{"compound": "3C-silicon carbide", "system": "chlorine dopant on a carbon site, q = +3, defect density 1×10²⁰ cm⁻³, without phonon-carrier scattering", "method": "PBEsol (partly with r2SCAN force constants) + T-matrix and Boltzmann transport", "remark": "the same calculation in r2SCAN missed its lab check on dopants that give free carriers; may not be converged in the phonon mesh; from a small supercell, whose images affect the defect strongly", "phonon thermal conductivity at room temperature with the defect's mass mismatch but unchanged force constants [W/m·K]": 350}